{"formula": "bare (001) surface of monoclinic HfO2", "case": "surface Hf atom (bonded to 6 O, and to Cl of the adsorbate; 1.1 Å below the adsorbate-free surface's top heavy atom) beside intact adsorbed BCl3, surface coverage 0.95 nm⁻²", "xc": "r2SCAN ΔSCF on r2SCAN+rVV10 geometries", "remark": "its lab check passed, but had no case like this; the surface is metastable, as it has a lower form; its calibration, in a metal, may not carry over; at best metastable, as a reacted form is lower; a bond of the surface opens; less sure for a transition metal in a compound", "core-level Hf 4f7/2 binding energy (from the vacuum level of the adsorbate-free surface, calibrated to one measured line) [eV]": 21.85}